Calculated properties

Q: What does r2SCAN on HSE06 geometries give for an interstitial Ru atom in c-Si (charge -1, spin 1/2, about D2d symmetry, nucleus: Si with 4 Si at 2.35 to 2.36 Å, 5.94 Å from the atom with the most spin, mean of 4 alike) (remark: the isotropic part lacks core polarization)?
A: The Si-29 contact hyperfine constant is 5.07 MHz and the axial component b of the ²⁹Si hyperfine tensor (A∥ = a + 2b) is -0.29 MHz.

Task: estimate the r2SCAN+rVV10 result for Pb (single atom) / free-standing pristine 1L 1T-ZrS2 (where it lands) (remark: the spin state depends on the k-mesh).
Answer: atomic moment of lead by Hirshfeld analysis 0.04 μB and net spin magnetization 2 μB